Computed values

Task: estimate the DD-PBE0 on HSE06 geometries result for Se on Si's site next to interstitial H in diamond cubic Si (space group Fd-3m) (charge 0, spin 1/2, about C3v symmetry, nucleus: Si with 3 Si at 2.34 to 2.35 Å and 1 Se at 2.45 Å, with the most spin, mean of 3 alike) (remark: the cell is far too small for this state; the isotropic part lacks core polarization).
Answer: Fermi-contact hyperfine coupling a for silicon-29 -19.2 MHz and anisotropic ²⁹Si hyperfine constant b (A∥ = a + 2b) -7.62 MHz

Q: What does r²SCAN on HSE06 geometries give for a defect pair of a Cl substitutional on C and a N substitutional on C (ClC–NC) in 4H-carborundum (4H polytype, charge +1, spin 1/2, on the hexagonal site of C and the hexagonal site of C, about C1 symmetry, nucleus: Si with 4 C at 1.88 to 1.90 Å and 1 Si at 2.64 Å, 2.64 Å from the atom with the most spin) (remark: the isotropic part lacks core polarization)?
A: The Fermi-contact hyperfine coupling a for silicon-29 is -19.1 MHz and the anisotropic ²⁹Si hyperfine constant b (A∥ = a + 2b) is -1.37 MHz.

Q: What does PBEsol on HSE06 geometries give for Cr on Si's site in Si2N2O (space group Cmc21) (charge -1, spin 3/2, about C1 symmetry, nucleus: Si with 1 O at 1.63 Å and 3 N at 1.67 to 1.74 Å, 3.06 Å from the atom with the most spin) (remark: the isotropic part lacks core polarization)?
A: The Fermi-contact hyperfine coupling a for silicon-29 is -9.65 MHz and the anisotropic ²⁹Si hyperfine constant b (A∥ = a + 2b) is -0.79 MHz.

Task: estimate the HSE06 result for an Ir substitutional on Si (IrSi) in beta-trisilicon tetranitride (charge -1, spin 1, about Cs symmetry, nucleus: Si with 4 N at 1.66 to 1.76 Å, 2.98 Å from the atom with the most spin, mean of 2 alike) (remark: the ground state is unsure; the isotropic part lacks core polarization).
Answer: Fermi-contact hyperfine coupling a for silicon-29 -7.82 MHz and anisotropic ²⁹Si hyperfine constant b (A∥ = a + 2b) 0.65 MHz